First-principles data

PBEsol (partly with r2SCAN force constants) + T-matrix and Boltzmann transport gives B_In in zinc-blende InAs (F4̄3m, cubic) (neutral, 1e20 defects/cm³) (remark: the same calculation in r2SCAN missed its lab check; the host's gap nearly or wholly closes in this functional) a mean phonon-defect scattering rate (0.5 THz) of 0.16 ns⁻¹, a mean phonon-defect scattering rate (1 THz) of 5.5 ns⁻¹, a mean phonon-defect scattering rate (1.5 THz) of 54 ns⁻¹ and a mean phonon-defect scattering rate (2 THz) of 62 ns⁻¹.
PBEsol (partly with r2SCAN force constants) + T-matrix and Boltzmann transport predicts that Co_Si in 4H-SiC (P6₃mc, hexagonal) (4H polytype, hexagonal (h) Si site, charge -2, 3 unpaired electrons, no free-carrier scattering, 1e20 defects/cm³) (remark: the same calculation in r2SCAN missed its lab check on dopants that give free carriers; the defect's scattering is probably a little low; leaves out scattering by the defect's spin or reorientation; from a small supercell, whose images affect the defect strongly) has a mean phonon-defect scattering rate (2 THz) of 0.22 ns⁻¹, a mean phonon-defect scattering rate (3 THz) of 1.6 ns⁻¹, a mean phonon-defect scattering rate (4 THz) of 11 ns⁻¹, a mean phonon-defect scattering rate (6 THz) of 270 ns⁻¹, a mean phonon-defect scattering rate (8 THz) of 100 ns⁻¹ and a mean phonon-defect scattering rate (12 THz) of 98 ns⁻¹.
r2SCAN + T-matrix and Boltzmann transport gives Nb on Ga's site in β-Ga2O3 (C2/m) (octahedral Ga site, charge +2, no free-carrier scattering, 1e20 defects/cm³) (remark: this method missed its lab check on dopants that give free carriers; the defect's scattering is probably a little low; the longest shear waves are probably too slow) a mean phonon-defect scattering rate (1 THz) of 0.65 ns⁻¹.
r2SCAN + T-matrix and Boltzmann transport predicts that Oᵢ in diamond (C) (neutral, 1e20 defects/cm³) (remark: this method missed its lab check; rough, as an atom is too loosely held to be harmonic) has a mean phonon-defect scattering rate (4 THz) of 96 ns⁻¹, a mean phonon-defect scattering rate (6 THz) of 0.84 ns⁻¹, a mean phonon-defect scattering rate (8 THz) of 2.5 ns⁻¹, a mean phonon-defect scattering rate (12 THz) of 48 ns⁻¹, a mean phonon-defect scattering rate (16 THz) of 72 ns⁻¹ and a mean phonon-defect scattering rate (24 THz) of 83 ns⁻¹.
PBEsol (partly with r2SCAN force constants) + T-matrix and Boltzmann transport gives Mo_Ga in wurtzite GaN (charge +3, no free-carrier scattering, 1e20 defects/cm³) (remark: the same calculation in r2SCAN missed its lab check on dopants that give free carriers; the defect's scattering is probably a little low; from a small supercell, whose images affect the defect strongly) a mean phonon-defect scattering rate (1 THz) of 0.077 ns⁻¹, a mean phonon-defect scattering rate (1.5 THz) of 0.41 ns⁻¹, a mean phonon-defect scattering rate (2 THz) of 1.4 ns⁻¹, a mean phonon-defect scattering rate (3 THz) of 9.0 ns⁻¹, a mean phonon-defect scattering rate (4 THz) of 54 ns⁻¹ and a mean phonon-defect scattering rate (6 THz) of 83 ns⁻¹.
HSE06 (partly with r2SCAN force constants) + T-matrix and Boltzmann transport predicts that Si_P in zinc-blende AlP (charge -1, no free-carrier scattering, 1e20 defects/cm³) (remark: the same calculation in r2SCAN missed its lab check on dopants that give free carriers; the defect's scattering is probably a little low; the change in the bonds probably reaches beyond the atoms calculated) has a mean phonon-defect scattering rate (1 THz) of 0.014 ns⁻¹, a mean phonon-defect scattering rate (1.5 THz) of 0.077 ns⁻¹, a mean phonon-defect scattering rate (2 THz) of 0.27 ns⁻¹, a mean phonon-defect scattering rate (3 THz) of 2.6 ns⁻¹, a mean phonon-defect scattering rate (4 THz) of 23 ns⁻¹ and a mean phonon-defect scattering rate (6 THz) of 29 ns⁻¹.
r2SCAN + T-matrix and Boltzmann transport gives Zn on Be's site in wurtzite BeO (P63mc) (charge -2, no free-carrier scattering, 1e20 defects/cm³) (remark: this method missed its lab check on dopants that give free carriers; the defect's scattering is probably a little low) a mean phonon-defect scattering rate (3 THz) of 14 ns⁻¹, a mean phonon-defect scattering rate (4 THz) of 440 ns⁻¹, a mean phonon-defect scattering rate (6 THz) of 130 ns⁻¹, a mean phonon-defect scattering rate (8 THz) of 240 ns⁻¹, a mean phonon-defect scattering rate (12 THz) of 200 ns⁻¹ and a mean phonon-defect scattering rate (16 THz) of 260 ns⁻¹.
HSE06 (partly with r2SCAN force constants) + T-matrix and Boltzmann transport predicts that C on Al's site in zinc-blende AlAs (F-43m) (charge +1, no free-carrier scattering, 1e20 defects/cm³) (remark: the same calculation in r2SCAN missed its lab check on dopants that give free carriers; the defect's scattering is probably a little low) has a mean phonon-defect scattering rate (0.5 THz) of 0.0065 ns⁻¹, a mean phonon-defect scattering rate (1 THz) of 0.14 ns⁻¹, a mean phonon-defect scattering rate (1.5 THz) of 1.2 ns⁻¹, a mean phonon-defect scattering rate (2 THz) of 7.8 ns⁻¹, a mean phonon-defect scattering rate (3 THz) of 70 ns⁻¹ and a mean phonon-defect scattering rate (4 THz) of 97 ns⁻¹.
r2SCAN + T-matrix and Boltzmann transport gives C on In's site in bixbyite In2O3 (Ia-3) (C2-symmetric In site, charge +1, C relaxed off the site, like an interstitial beside a vacancy, no free-carrier scattering, 1e20 defects/cm³) (remark: this method missed its lab check on dopants that give free carriers; the defect's scattering is probably a little low; rough, as an atom is too loosely held to be harmonic) a mean phonon-defect scattering rate (0.5 THz) of 0.25 ns⁻¹, a mean phonon-defect scattering rate (1 THz) of 4.1 ns⁻¹, a mean phonon-defect scattering rate (1.5 THz) of 24 ns⁻¹, a mean phonon-defect scattering rate (2 THz) of 87 ns⁻¹, a mean phonon-defect scattering rate (3 THz) of 150 ns⁻¹ and a mean phonon-defect scattering rate (4 THz) of 140 ns⁻¹.
HSE06 (partly with r2SCAN force constants) + T-matrix and Boltzmann transport gives Ta on B's site in zinc-blende BP (F-43m) (charge +2, Ta relaxed off the site, no free-carrier scattering, 1e20 defects/cm³) (remark: the same calculation in r2SCAN missed its lab check on dopants that give free carriers; from a small supercell, whose images affect the defect strongly) a mean phonon-defect scattering rate (1.5 THz) of 1.6 ns⁻¹, a mean phonon-defect scattering rate (2 THz) of 8.0 ns⁻¹, a mean phonon-defect scattering rate (3 THz) of 460 ns⁻¹, a mean phonon-defect scattering rate (4 THz) of 370 ns⁻¹, a mean phonon-defect scattering rate (6 THz) of 110 ns⁻¹ and a mean phonon-defect scattering rate (8 THz) of 170 ns⁻¹.
PBEsol (partly with r2SCAN force constants) + T-matrix and Boltzmann transport predicts that P on N's site in BN (F-43m) (neutral, 1e20 defects/cm³) (remark: the same calculation in r2SCAN missed its lab check) has a mean phonon-defect scattering rate (3 THz) of 0.065 ns⁻¹, a mean phonon-defect scattering rate (4 THz) of 0.22 ns⁻¹, a mean phonon-defect scattering rate (6 THz) of 1.4 ns⁻¹, a mean phonon-defect scattering rate (8 THz) of 6.5 ns⁻¹, a mean phonon-defect scattering rate (12 THz) of 130 ns⁻¹ and a mean phonon-defect scattering rate (16 THz) of 110 ns⁻¹.
HSE06 (partly with r2SCAN force constants) + T-matrix and Boltzmann transport predicts that Cd_Zn in wurtzite ZnO (neutral, 1e20 defects/cm³) (remark: the same calculation in r2SCAN missed its lab check) has a mean phonon-defect scattering rate (1.5 THz) of 3.1 ns⁻¹, a mean phonon-defect scattering rate (2 THz) of 31 ns⁻¹, a mean phonon-defect scattering rate (3 THz) of 38 ns⁻¹ and a mean phonon-defect scattering rate (4 THz) of 29 ns⁻¹.
r2SCAN + T-matrix and Boltzmann transport gives B on Sb's site in zinc-blende GaSb (F-43m) (charge -2, no free-carrier scattering, 1e20 defects/cm³) (remark: this method missed its lab check on dopants that give free carriers; the defect's scattering is probably a little low) a mean phonon-defect scattering rate (0.5 THz) of 0.062 ns⁻¹, a mean phonon-defect scattering rate (1 THz) of 1.2 ns⁻¹, a mean phonon-defect scattering rate (1.5 THz) of 18 ns⁻¹, a mean phonon-defect scattering rate (2 THz) of 71 ns⁻¹ and a mean phonon-defect scattering rate (3 THz) of 110 ns⁻¹.
PBEsol (partly with r2SCAN force constants) + T-matrix and Boltzmann transport predicts that Ta_Ga in ZB GaAs (neutral, 2 unpaired electrons, 1e20 defects/cm³) (remark: the same calculation in r2SCAN missed its lab check; leaves out scattering by the defect's spin or reorientation; from a small supercell, whose images affect the defect strongly) has a mean phonon-defect scattering rate (0.5 THz) of 0.079 ns⁻¹, a mean phonon-defect scattering rate (1 THz) of 2.0 ns⁻¹, a mean phonon-defect scattering rate (1.5 THz) of 43 ns⁻¹, a mean phonon-defect scattering rate (2 THz) of 83 ns⁻¹, a mean phonon-defect scattering rate (3 THz) of 46 ns⁻¹ and a mean phonon-defect scattering rate (4 THz) of 16 ns⁻¹.
HSE06 (partly with r2SCAN force constants) + T-matrix and Boltzmann transport gives Pb_Ge in diamond-cubic Ge (neutral, 1e20 defects/cm³) (remark: the same calculation in r2SCAN missed its lab check) a mean phonon-defect scattering rate (0.5 THz) of 0.047 ns⁻¹, a mean phonon-defect scattering rate (1 THz) of 1.6 ns⁻¹, a mean phonon-defect scattering rate (1.5 THz) of 110 ns⁻¹, a mean phonon-defect scattering rate (2 THz) of 52 ns⁻¹, a mean phonon-defect scattering rate (3 THz) of 41 ns⁻¹ and a mean phonon-defect scattering rate (4 THz) of 12 ns⁻¹.
PBEsol (partly with r2SCAN force constants) + T-matrix and Boltzmann transport gives Sb on Si's site in β-Si3N4 (P63/m) (charge +1, no free-carrier scattering, 1e20 defects/cm³) (remark: the same calculation in r2SCAN missed its lab check on dopants that give free carriers; the defect's scattering is probably a little low; this method makes the pure crystal's conductivity far too high) a mean phonon-defect scattering rate (2 THz) of 4.2 ns⁻¹, a mean phonon-defect scattering rate (3 THz) of 73 ns⁻¹, a mean phonon-defect scattering rate (4 THz) of 360 ns⁻¹, a mean phonon-defect scattering rate (6 THz) of 130 ns⁻¹, a mean phonon-defect scattering rate (8 THz) of 130 ns⁻¹ and a mean phonon-defect scattering rate (12 THz) of 110 ns⁻¹.
HSE06 (partly with r2SCAN force constants) + T-matrix and Boltzmann transport gives Sb_In in cubic InP (F4̄3m, cubic) (neutral, 1e20 defects/cm³) (remark: the same calculation in r2SCAN missed its lab check; from a small supercell, whose images affect the defect strongly; the force constants are rough) a mean phonon-defect scattering rate (0.5 THz) of 1.5 ns⁻¹, a mean phonon-defect scattering rate (1 THz) of 91 ns⁻¹, a mean phonon-defect scattering rate (1.5 THz) of 160 ns⁻¹, a mean phonon-defect scattering rate (2 THz) of 63 ns⁻¹ and a mean phonon-defect scattering rate (3 THz) of 26 ns⁻¹.
r2SCAN + T-matrix and Boltzmann transport gives Ru_Al in corundum (Al₂O₃) (charge -1, no free-carrier scattering, 1e20 defects/cm³) (remark: this method missed its lab check on dopants that give free carriers; the defect's scattering is probably a little low) a mean phonon-defect scattering rate (2 THz) of 1.1 ns⁻¹, a mean phonon-defect scattering rate (3 THz) of 6.8 ns⁻¹, a mean phonon-defect scattering rate (4 THz) of 30 ns⁻¹, a mean phonon-defect scattering rate (6 THz) of 210 ns⁻¹, a mean phonon-defect scattering rate (8 THz) of 150 ns⁻¹ and a mean phonon-defect scattering rate (12 THz) of 130 ns⁻¹.
PBEsol (partly with r2SCAN force constants) + T-matrix and Boltzmann transport predicts that a vanadium atom occupying a Ge lattice site in zinc-blende Ge₀.₅Si₀.₅ (F4̄3m, cubic) (ordered model, charge -1, 2 unpaired electrons, no free-carrier scattering, 1e20 defects/cm³) (remark: the same calculation in r2SCAN missed its lab check on dopants that give free carriers; leaves out scattering by the defect's spin or reorientation; from a small supercell, whose images affect the defect strongly; the real, disordered material conducts heat much less well) has a mean phonon-defect scattering rate (0.5 THz) of 0.053 ns⁻¹, a mean phonon-defect scattering rate (1 THz) of 0.96 ns⁻¹, a mean phonon-defect scattering rate (1.5 THz) of 6.8 ns⁻¹, a mean phonon-defect scattering rate (2 THz) of 61 ns⁻¹, a mean phonon-defect scattering rate (3 THz) of 80 ns⁻¹ and a mean phonon-defect scattering rate (4 THz) of 62 ns⁻¹.
r2SCAN + T-matrix and Boltzmann transport predicts that H_O in ZnInGaO₄ (R3m, rhombohedral) (ordered model, (1 Ga + 3 Zn)-coordinated O site, charge +1, no free-carrier scattering, 1e20 defects/cm³) (remark: this method missed its lab check on dopants that give free carriers; the defect's scattering is probably a little low; the real, disordered material conducts heat much less well) has a mean phonon-defect scattering rate (0.5 THz) of 0.012 ns⁻¹, a mean phonon-defect scattering rate (1 THz) of 0.20 ns⁻¹, a mean phonon-defect scattering rate (1.5 THz) of 1.4 ns⁻¹, a mean phonon-defect scattering rate (2 THz) of 14 ns⁻¹, a mean phonon-defect scattering rate (3 THz) of 69 ns⁻¹ and a mean phonon-defect scattering rate (4 THz) of 55 ns⁻¹.
PBEsol (partly with r2SCAN force constants) + T-matrix and Boltzmann transport gives a vacancy on Ga's site in zinc-blende GaP (F-43m) (charge -3, no free-carrier scattering, 1e20 defects/cm³) (remark: the same calculation in r2SCAN missed its lab check on dopants that give free carriers; the defect's scattering is probably a little low; the change in the bonds probably reaches beyond the atoms calculated; from a small supercell, whose images affect the defect strongly; a lower structure may have been missed; this charge state may not be the stable one) a mean phonon-defect scattering rate (0.5 THz) of 0.083 ns⁻¹, a mean phonon-defect scattering rate (1 THz) of 1.5 ns⁻¹, a mean phonon-defect scattering rate (1.5 THz) of 9.6 ns⁻¹, a mean phonon-defect scattering rate (2 THz) of 45 ns⁻¹ and a mean phonon-defect scattering rate (3 THz) of 81 ns⁻¹.
HSE06 (partly with r2SCAN force constants) + T-matrix and Boltzmann transport gives Cr_Si in c-Si (neutral, 2 unpaired electrons, 1e20 defects/cm³) (remark: the same calculation in r2SCAN missed its lab check; leaves out scattering by the defect's spin or reorientation; from a small supercell, whose images affect the defect strongly) a mean phonon-defect scattering rate (1 THz) of 0.22 ns⁻¹, a mean phonon-defect scattering rate (1.5 THz) of 1.4 ns⁻¹, a mean phonon-defect scattering rate (2 THz) of 8.4 ns⁻¹, a mean phonon-defect scattering rate (3 THz) of 110 ns⁻¹, a mean phonon-defect scattering rate (4 THz) of 150 ns⁻¹ and a mean phonon-defect scattering rate (6 THz) of 110 ns⁻¹.
HSE06 (partly with r2SCAN force constants) + T-matrix and Boltzmann transport gives Co on Al's site in wurtzite AlN (P63mc) (neutral, 4 unpaired electrons, 1e20 defects/cm³) (remark: the same calculation in r2SCAN missed its lab check; leaves out scattering by the defect's spin or reorientation) a mean phonon-defect scattering rate (2 THz) of 0.40 ns⁻¹, a mean phonon-defect scattering rate (3 THz) of 3.2 ns⁻¹, a mean phonon-defect scattering rate (4 THz) of 30 ns⁻¹, a mean phonon-defect scattering rate (6 THz) of 130 ns⁻¹, a mean phonon-defect scattering rate (8 THz) of 73 ns⁻¹ and a mean phonon-defect scattering rate (12 THz) of 71 ns⁻¹.
HSE06 (partly with r2SCAN force constants) + T-matrix and Boltzmann transport gives B_O in rock-salt MgO (charge +3, B relaxed off the site, like an interstitial beside a vacancy, no free-carrier scattering, 1e20 defects/cm³) (remark: the same calculation in r2SCAN missed its lab check on dopants that give free carriers; the defect's scattering is probably a little low) a mean phonon-defect scattering rate (2 THz) of 9.4 ns⁻¹, a mean phonon-defect scattering rate (3 THz) of 47 ns⁻¹, a mean phonon-defect scattering rate (4 THz) of 140 ns⁻¹, a mean phonon-defect scattering rate (6 THz) of 250 ns⁻¹, a mean phonon-defect scattering rate (8 THz) of 230 ns⁻¹ and a mean phonon-defect scattering rate (12 THz) of 270 ns⁻¹.